First-principles data

With DD-RSH-CAM with spin-orbit coupling, we obtain for Cu2ZnSiTe4 [I-4] a calculated excess of the least direct gap over the band gap by DD-RSH-CAM of 0.24 eV.

Calculations on SrCdF4 [I41/a] with r2SCAN yield a net magnetic moment of 0.00 μB per atom.

With AMSET (on r2SCAN's bands), we obtain for AgBC4N4 [P-43m] a mobility of electrons in the photodiode of 0.8 cm²/(V s) and a mobility of holes in the photodiode of 0.1 cm²/(V s).

Calculations on CuMgInTe3 [I-42d] with r2SCAN yield a shear modulus of 18 GPa and a Young's modulus of 48 GPa.

With HSE06, we obtain for CaFe2O4-type BaGd2O4 a calculated least direct gap of 4.68 eV.

Calculations on ZnMnGa4S8 [P-4] (temperature: 300, mass of: Ga, mass: 27.0) with Boltzmann equation in r2SCAN+rVV10, with Ga's mass set to 27 yield a mean width of the phonons, as a share of their frequency, at 300 K by the Boltzmann equation in r2SCAN, with one element's mass changed of 0.80 %, a share of the lattice thermal conductivity that is tunnelling between modes at 300 K by the Boltzmann equation in r2SCAN, with one element's mass changed of 1.00 %, a share of the heat-carrying phonons' scattering that is by four-phonon collisions at 300 K by the Boltzmann equation in r2SCAN, with one element's mass changed of 7.0 % and a free path beyond which half of the heat is carried at 300 K by the Boltzmann equation in r2SCAN, with one element's mass changed of 130.1 nm.

With vdW-DF-cx, we obtain for Na3HgF6 [R3] a density of 4.25 g/cm³, an energy above competing phases of 30 meV/atom and a states at Fermi level of 0.91 per eV per atom.

Calculations on the (122) surface plane of Y3Au4Zn2 [Amm2] with r2SCAN+rVV10 yield a surface energy of 1.40 J/m².